First-principles data

ordered Hf₀.₂₅Ti₀.₇₅ (space group No. 59) by r²SCAN => bulk modulus 114 GPa
Rh6ZnIn5 (space group Cmmm) by r²SCAN => L* (CIELAB colour) 77, a* 0.00, CIELAB b* 5, chroma in the CIE L*a*b* colour space 5
Cm₂Ti₂O₅S₂ (space group No. 139) by r²SCAN => magnitude of the S quadrupole coupling constant 2.05 MHz, highest NQR transition frequency for S 1.02 MHz
MgHf₄In₅ (space group No. 123) by r²SCAN => average net Bader charge per Mg atom 1.50 e, average net Bader charge per Hf atom 0.78 e, average net Bader charge per In atom -0.92 e